First-principles data

We ran r2SCAN meta-GGA on CuAl3 [Pm-3m] (on the lattice of TiAl3) and found that its average nearest-neighbour interatomic distance is 2.797 angstrom and its avg. NN distance at the Cu site (12 neighbors) is 2.797 angstrom.
When BaMnGa2Ge [P4/mmm] (+2.4% biaxial strain in the (100) plane, other dimensions held) is calculated with r2SCAN meta-GGA, the average nearest-neighbour interatomic distance is 2.578 angstrom, the minimum first-shell distance around Ba is 3.354 angstrom and the longest Ba–neighbour distance in the first coordination sphere is 3.394 angstrom.
When ordered MnRu2Al1.5In1.5 [I4/mmm, no. 139] is calculated with r2SCAN meta-GGA (remark: doubtful: two programs disagree under PBEsol), the average nearest-neighbour interatomic distance is 2.645 angstrom, the lattice constant a is 4.508 angstrom and the c-axis length is 18.07 angstrom.
We ran HSE06 hybrid DFT on Sr3GeO5 [P-43m, no. 215] (with the lattice vectors of Ba3GeO5) and found that its average nearest-neighbour interatomic distance is 2.194 angstrom and its avg. NN distance at the Sr site (6 neighbors) is 2.717 angstrom.
We ran r2SCAN meta-GGA on ordered Mg0.75Zn0.25Se0.5Te0.5 [R3m, no. 160] (with the lattice vectors of Cd3ZnSe2Te2) and found that its average nearest-neighbour interatomic distance is 2.656 angstrom and its avg. NN distance at the Mg site (4 neighbors) is 2.704 angstrom.
When ordered In0.6Ga0.4As [R3m, no. 160] ((0001) in-plane biaxial strain of +3%, no out-of-plane cell relaxation) is calculated with r2SCAN meta-GGA, the average nearest-neighbour interatomic distance is 2.574 angstrom, the minimum first-shell distance around As is 2.475 angstrom and the longest As–neighbour distance in the first coordination sphere is 2.674 angstrom.
When cubic GaN (+2.4% shear, axes [110] and [001]) is calculated with r2SCAN meta-GGA, the average nearest-neighbour interatomic distance is 1.942 angstrom, the minimum first-shell distance around Ga is 1.942 angstrom and the longest Ga–neighbour distance in the first coordination sphere is 1.961 angstrom.
We ran r2SCAN meta-GGA on PtCa4 [Pm-3m, no. 221] (with the lattice vectors of Ca4Ni) and found that its average nearest-neighbour interatomic distance is 3.021 angstrom and its avg. NN distance at the Pt site (6 neighbors) is 2.789 angstrom.